Computed values

At the r²SCAN level, TaCr2MnO8 in Cm shows a formation energy of -2.37 eV per atom. According to GGA-PBEsol, PbAlAgO4 in I-4, No. 82 has a formation energy of -1.32 eV per atom. At the mBEEF level, RhSi in C2/m, No. 12 (remark: doubtful: it includes the strain energy of another functional's geometry) shows a formation energy of -0.77 eV per atom. As measured, RhSi (P213) has a formation enthalpy of -122.17 kJ/mol. According to MACE-MPA-0 (machine-learned potential), Ir5MoSi4 in P4/mmm, No. 123 has a formation energy of -0.37 eV per atom. At the LAK level, InAlK2Sb2 in Cm, No. 8 shows a formation energy of -0.44 eV per atom. At the MACE-MPA-0 (machine-learned potential) level, Ga3Al5Sb7As in R3m shows a formation energy of -0.19 eV per atom. At the SOGGA11 level, SnZnSeTe in Amm2, No. 38 (remark: doubtful: it includes the strain energy of another functional's geometry) shows a formation energy of -0.15 eV per atom. At the SevenNet-0 (machine-learned potential) level, Al4CdSb4O in R3m, No. 160 shows a formation energy of -0.39 eV per atom.